Calculated properties

- Bi1 Sb3 Se6 in P2_1/m, Se antisite on the Sb site, site 2e, (x, y, z) = (0.35, 0.25, 0.93), μ limit with the lowest defect E_form: r²SCAN+rVV10 with HSE06 band edges formation energy with Fermi level in mid gap 0.74 eV